* tungsten digermanide (I4/mmm), neutral Ge-site vacancy, 27-atom cell, W-rich: LDA (remark: doubtful: it includes the strain energy of another functional's geometry) ΔEf 1.59 eV
* ordered In0.5Ga0.5N (P3m1), neutral In-site vacancy (site 2 of 2), 32-atom cell, from the pure elements: PBEsol ΔEf 5.99 eV
* potassium zirconate (Pnma), neutral He in an interstitial position, 24-atom cell, from the pure elements: SevenNet-l3i5 (machine-learned potential) ΔEf 0.39 eV
* silicon carbide (Imm2), neutral Si-site vacancy, under +2.25% of biaxial strain in the (110) plane, 32-atom cell, Si-rich: rVV10 (remark: doubtful: it includes the strain energy of another functional's geometry) ΔEf 7.06 eV